Task: estimate the SevenNet-0 (machine-learned potential) result for Ta2MoWCo8 [P-4m2].
Answer: Voigt–Reuss–Hill shear modulus 63.87 GPa, Hill Young's modulus EH 175.3 GPa, elastic modulus C11 322.4 GPa, elastic modulus C12 169.3 GPa, elastic modulus C13 196.2 GPa and elastic modulus C33 294.2 GPa